Calculated properties

TPSS gives AlCu [R-3m] (+0.5% uniaxial deformation along [0001]) an electronic density of states near the Fermi level (within about 0.2 eV) of 0.328 states/eV per atom and an average vF of 9.406 10⁵ m/s.
DFT-PBEsol gives ordered In₀.₂₅Ga₀.₇₅P [Cm] a density of 4.351 g/cm3, an average nearest-neighbor distance of 2.376 Å, an a of 14.56 Å, a b-axis length of 3.907 Å, a lattice constant c of 6.781 Å and a cell angle beta (conventional cell) of 117.6 deg.
PBE+D3(BJ) predicts that Ga₄TeSe₂S [R3m] ((0001) in-plane biaxial strain of +2.4%, no out-of-plane cell relaxation) has a computed energy band gap of 0.35 eV.
PET-OMat-S (machine-learned potential) gives ordered Sn₀.₂₅Si₀.₇₅ [P3m1] (under 6 GPa pressure) a volume of 22.0 Å^3/atom.
PET-OMAD-S (machine-learned potential) gives SbGaAl₆N₈ [Pm] (remark: without LO-TO splitting) a highest optical phonon frequency at Γ of 800 1/cm.
PET-OMat-S (machine-learned potential) predicts that InGaNAs [R3m] has a volume of 19.7 Å^3/atom.
DFT-PBEsol gives WNbO4 [P21/c] an electronic density of states near the Fermi level (within about 0.4 eV) of 0.434 states/eV per atom.
SevenNet-l3i5+D3(BJ) (machine-learned potential) gives Cu2InAlO4 [P-3m1] a bulk modulus of 151 GPa.
HSEsol predicts that Li₂ThN₂ [P-3] (under 6 GPa pressure) has a computed energy band gap of 3.16 eV.
DFT-r2SCAN gives TiSn₃S₄Se₄ [Cm] (+3% uniaxial deformation along [100]) a strain energy of 4.472 meV per atom and a uniaxial normal stress (compression negative) of 1.971 GPa.
DFT-r2SCAN predicts that ordered HgS₀.₆Se₀.₄ [I-4m2] has a density of 7.580 g/cm3, an average nearest-neighbor distance of 2.607 Å, an a of 4.278 Å, a lattice constant c of 30.10 Å and an avg. NN distance at the Hg site (4 neighbors) of 2.616 Å.
DFT-r2SCAN gives Cd₂BeSSe₂ [I-4m2] a lowest zone-center optical phonon frequency (negative if imaginary) of 45.80 1/cm, a mean clamped-ion dielectric constant of 5.912 and a n_avg (long-wavelength limit, mean over directions) of 2.431.
DFT-PBEsol gives Sc₂YAlSb₄ [Pmmm] (under 5 GPa pressure) a volume of 23.8 Å^3/atom.
DFT-r2SCAN gives chalcopyrite cadmium germanium diarsenide ((001) in-plane biaxial strain of +1.5%, no out-of-plane cell relaxation) (remark: doubtful: differences from other cells or methods may come from unequal k-meshes, smearings or other settings) a lowest zone-center optical phonon frequency (negative if imaginary) of 48.85 1/cm.
DFT (LDA) predicts that ordered MoS₁.₅Te₀.₅ [Imm2] (+0.8% uniaxial deformation along [100]) has a CBM effective mass of 0.61 mₑ.
HSE06@PBE predicts that PbSnP₂ [R3m] (+3% (0001) biaxial strain) (remark: doubtful: the step to a band edge, which was taken from another method's bands, may not hold here) has a computed energy band gap of 0.51 eV.